Computed values

SnInNi3Se2 (R-3m), neutral native selenium interstitial (Se(i)), 28 atoms/cell | r²SCAN | maximum displacement of a host atom from its unrelaxed position: 1.636 Å
PtRb3H5 (P4/mbm), neutral native rubidium interstitial (Rb(i)), 36 atoms/cell | r²SCAN | maximum displacement of a host atom from its unrelaxed position: 1.502 Å
Al3InB2P6 (P1), neutral boron-on-phosphorus antisite (BP) (site 6 of 6), 24 atoms/cell | r²SCAN | maximum displacement of a host atom from its unrelaxed position: 0.223 Å
ZnCsAs (P-6m2), neutral native arsenic interstitial (As(i)), 36 atoms/cell | r²SCAN | maximum displacement of a host atom from its unrelaxed position: 1.188 Å